Simulation summary

fluorine-passivated α-Al2O3(0001) with 10.2 fluorine atoms per nm², top Al atom (originally bonded to 3 F and 3 O) carrying 1 C2H5 (the surface has 1 F fewer), rebuilt surface structure, A_cell = 1.37 nm² by r2SCAN+rVV10 (remark: a state may be metastable; the surface has many rebuilt forms, and lower ones may exist) => outward displacement of the Al atom 0.13 angstrom